[DFT-LDA] monoclinic SrBiO2Br [P2_1/m], (010) surface, 6.4 Å thin film (remark: doubtful: it includes the strain energy of another functional's geometry): surface energy γ = 0.6 J/m^2
[SevenNet-0+D3(BJ) (machine-learned potential)] CuBO2 [I-42d], (110) surface, 9.1 Å film: surface energy γ = 0.8 J/m^2
[PBEsol+D3(BJ)] trigonal Cd2HgS3 [P3m1], (11-20) surface, 4.1 Å thin film: surface energy γ = 0.6 J/m^2
[HSE12s] tetragonal Ru4Ir4Ni [I4/mmm], (100) surface, 8.0 Å thin film (remark: doubtful: it includes the strain energy of another functional's geometry): surface energy γ = 3.4 J/m^2
[PET-OMAD-S (machine-learned potential)] orthorhombic RuSn4 [Ccce], (010) surface, 11.8 Å thin film: surface energy γ = 0.6 J/m^2
[EAM (force field)] tetragonal Ta3W4Mo [P4/mmm], (110) surface, 4.5 Å thin film: surface energy γ = 2.2 J/m^2
[MEAM (force field)] cubic Co [Fm-3m], (110) surface, 6.1 Å thin film: surface energy γ = 2.1 J/m^2; vs observed: Co (Fm-3m): mean surface energy = 2.282 J/m² (high temperature, near melting point)
[r²SCAN] Y2Zn2Al [P4/mbm], (100) surface, 10.4 Å film: surface energy γ = 1.3 J/m^2
[DFT-LDA] orthorhombic KCO2H [Cmcm], (100) surface, 5.8 Å thin film: surface energy γ = 0.5 J/m^2
[HSEsol] hexagonal Hf6ZrTi2 [P6/mmm], (10-10) surface, 8.4 Å thin film (remark: doubtful: it includes the strain energy of another functional's geometry): surface energy γ = 2.2 J/m^2
[HSE] tetragonal Rh2NiGa3 [P4/mmm], (110) surface, 8.5 Å thin film (remark: doubtful: it includes the strain energy of another functional's geometry): surface energy γ = 1.3 J/m^2
[GGA-PBEsol] double perovskite Ca2ScOsO6, (010) surface, 5.6 Å thin film (remark: not the ground state): surface energy γ = 1.5 J/m^2
[GGA-PBEsol] monoclinic Tl2ReCl2Br4 [C2/m], (110) surface, 11.5 Å thin film (remark: not the ground state): surface energy γ = 0.0 J/m^2
[GGA-PBEsol] rhombohedral La2RhSe [R-3m], (11-20) surface, 6.2 Å thin film: surface energy γ = 1.1 J/m^2
[GGA-PBEsol] tetragonal Ru4FeAl5 [P4/mmm], (110) surface, 4.2 Å thin film: surface energy γ = 2.5 J/m^2
[GGA-PBEsol] tetragonal Y2IrSi2 [P4/mbm], (100) surface, 6.4 Å thin film: surface energy γ = 1.7 J/m^2